Simulation summary

NiZnAs (F-43m) by PET-OMat-S (machine-learned potential) => bulk modulus 110 GPa